Computed values

trigonal Te in P3121, +3.6% biaxial strain in the (0001) plane by WC (remark: doubtful: the gap is so narrow that the bands may be crossed or inverted) → theoretical band gap 0.09 eV; vs measured: unstrained Te (P3121): band gap = 0.33 eV (0 K)
Al3As2Sb in Cm, ε_biax = +3% in the (001) plane by PET-MAD-S 1.6 (machine-learned potential) → volume 25.9 Å³/atom
V2Te3S, sheet by DFT-PBEsol → net magnetic moment 0.24 μB/atom
HgPNI2 in Amm2 by DFT (LDA) → formation energy -0.02 eV/atom
Li18Sn5Si3 in P3m1 by PET-OMat-S (machine-learned potential) → shear modulus (Hill average) 21.34 GPa, Young's modulus (Hill average) 52.47 GPa, elastic constant C11 61.46 GPa, elastic constant C12 27.17 GPa, elastic constant C13 3.88 GPa, elastic constant C33 98.69 GPa
PbCdSeTe in P3m1 by HSEsol → theoretical smallest direct gap 1.604 eV
MgZnSe2 (magnesium zinc selenide) in P3m1, ε_biax = +1.6% in the (0001) plane by DFT-PBEsol (remark: without LO-TO splitting) → highest zone-center phonon frequency 286 cm-1
W3MoTe8 (tungsten molybdenum telluride) in P-6m2 by rev-vdW-DF2 → density 9.001 g/cm³, mean distance to the nearest neighbour 2.742 Å, lattice constant a 3.549 Å, lattice constant c 28.21 Å, mean distance from the Te site to its 3 nearest neighbours 2.742 Å